Calculated properties

Compound & Symmetry & System & Method & Result \\
\hline
Sr$_{2}$Zr$_{2}$P$_{3}$Cl$_{3}$ & Amm2 & - & PBE & distance from phosphorus to the furthest atom in its first coordination sphere 2.569 Å \\
LiYAgP$_{2}$ & Pmmm & uniaxial [010] strain of -1% & PBEsol & distance from phosphorus to the furthest atom in its first coordination sphere 2.222 Å; mean transverse normal strain 0.349 % \\
Al$_{2}$PAs & Cm & under biaxial strain of -0.8% in the (001) plane & PBE & distance from phosphorus to the furthest atom in its first coordination sphere 2.403 Å; lattice strain perpendicular to the (001) planes 0.413 % \\
Zn3PBi & Pmm2 & +1.6% biaxial strain in the (001) plane & PBEsol & distance from phosphorus to the furthest atom in its first coordination sphere 2.500 Å; lattice strain perpendicular to the (001) planes -2.133 % \\
InGaPSb & Pmm2 & under biaxial strain of +2% in the (001) plane & PBEsol & distance from phosphorus to the furthest atom in its first coordination sphere 2.587 Å; lattice strain perpendicular to the (001) planes -2.009 % \\
NiPS$_{3}$ & C2/m & under biaxial strain of +1% in the (001) plane & PBE+D3(BJ) & distance from phosphorus to the furthest atom in its first coordination sphere 2.173 Å; lattice strain perpendicular to the (001) planes -0.422 % \\
orthorhombic WP & - & - & PBE & distance from phosphorus to the furthest atom in its first coordination sphere 2.803 Å \\
Ni$_{2}$PAsSe$_{6}$ & Cm & under biaxial strain of -1.2% in the (001) plane & rev-vdW-DF2 & distance from phosphorus to the furthest atom in its first coordination sphere 2.464 Å; lattice strain perpendicular to the (001) planes 0.870 % \\